Computed values

formula & space group & theory & enthalpy of formation [eV/atom] \\
\hline
Zn3S2Se & C222 & MACE-MPA-0+D3(BJ) (machine-learned potential) & -0.6 \\
ordered Hf0.25Zr0.75Si & Pmmm & r2SCAN & -0.5 \\